Relaxed structures from a DFT study of the gas-phase reaction Mo(N(CH3)2)4 + SiH(NH2)3 → MoH(N(CH3)2)3 + Si(NH2)3(N(CH3)2); second reactant: a molecular model of a hydride on nitride, surface modeled: silicon nitride

They can include metastable forms and fragments. Learned potentials proposed many of the starting structures.

The products' complex (8 C, 31 H, 1 Mo, 7 N and 1 Si atoms, singlet), relaxed in ωB97X-D3(BJ):
48
pbc="F F F"
Mo -0.705 -0.421 0.203
C -3.662 -0.239 0.312
H -3.34 0.086 1.314
H -4.342 -1.106 0.437
H -4.258 0.58 -0.138
N -2.506 -0.574 -0.5
C -2.908 -0.999 -1.827
H -3.566 -1.892 -1.788
H -3.481 -0.207 -2.352
H -2.023 -1.246 -2.428
C 1.665 0.809 -2.732
H 2.152 1.382 -3.543
H 0.619 1.159 -2.648
H 1.64 -0.249 -3.025
N 2.395 0.973 -1.492
C 2.48 2.356 -1.063
H 3.036 2.432 -0.116
H 1.479 2.799 -0.914
H 3.012 2.971 -1.814
C -0.416 -1.664 2.958
H 0.292 -2.473 3.23
H 0.075 -0.697 3.135
H -1.269 -1.733 3.661
N -0.863 -1.771 1.587
C -1.656 -2.973 1.368
H -2.563 -2.978 2.003
H -1.969 -3.042 0.318
H -1.071 -3.881 1.61
C -1.384 2.356 -0.558
H -0.755 3.205 -0.886
H -2.308 2.777 -0.114
H -1.665 1.783 -1.451
N -0.675 1.514 0.393
C -0.245 2.254 1.558
H 0.559 2.978 1.321
H 0.118 1.575 2.343
H -1.084 2.831 1.994
N 1.567 -0.29 0.993
H 1.723 0.492 1.619
H 1.673 -1.144 1.531
Si 2.682 -0.291 -0.38
H 0.033 -1.038 -1.215
N 2.594 -1.873 -1.02
H 3.387 -2.264 -1.503
H 1.709 -2.215 -1.361
N 4.241 0.054 0.272
H 4.977 0.368 -0.342
H 4.607 -0.475 1.048
